First-principles data

Formula & Functional & Remark & Refractive index n at λ = 1550 nm \\
\hline
a-Se-Ge-Te-P (30 at.% Ge, 18 at.% Te and 10 at.% P, balance Se) & r2SCAN with HSE06's shift & a learned potential made the glass & 3.229 \\
a-Ge$_5$Te$_2$S$_3$ & r2SCAN with HSE06's shift & a learned potential made the glass & 4.059 \\
a-Te-S-P (35 at.% S and 15 at.% P, balance Te) & r2SCAN with HSE06's shift & a learned potential made the glass & 3.865 \\
a-Se-Sb-Ge (28 at.% Sb and 14 at.% Ge, balance Se) & r2SCAN with HSE06's shift & a learned potential made the glass & 3.115 \\
a-In$_2$Ge$_5$S$_3$ & r2SCAN with HSE06's shift & a learned potential made the glass & 4.305 \\
amorphous As50Sb20Se30 & r2SCAN with HSE06's shift & a learned potential made the glass & 3.857 \\
a-Se-Sb-Ag-Ge (20 at.% Sb, 15 at.% Ag and 15 at.% Ge, balance Se) & r2SCAN with HSE06's shift & a learned potential made the glass & 3.603 \\
a-Te-S-Ge (34 at.% S and 15 at.% Ge, balance Te) & r2SCAN with HSE06's shift & a learned potential made the glass & 3.473 \\
a-S-Ge-Ag (22 at.% Ge and 15 at.% Ag, balance S) & r2SCAN with HSE06's shift & a learned potential made the glass & 2.398 \\
a-Ge-Te-Se (36 at.% Te and 24 at.% Se, balance Ge) & r2SCAN with HSE06's shift & a learned potential made the glass & 3.951 \\
a-Se-Te-Ge-P (35 at.% Te, 15 at.% Ge and 15 at.% P, balance Se) & r2SCAN with HSE06's shift & a learned potential made the glass & 3.187 \\
amorphous Ge25Se75 & r2SCAN with HSE06's shift & a learned potential made the glass & 2.491 \\
amorphous As50Sb16Te34 & r2SCAN with HSE06's shift & a learned potential made the glass & 4.559 \\
a-S-Te-Ge (35 at.% Te and 26 at.% Ge, balance S) & r2SCAN with HSE06's shift & a learned potential made the glass & 2.900 \\
amorphous In20Ge15As12Te53 & r2SCAN with HSE06's shift & a learned potential made the glass & 4.065 \\
a-Sb-Se (48 at.% Se, balance Sb) & r2SCAN with HSE06's shift & a learned potential made the glass & 4.158 \\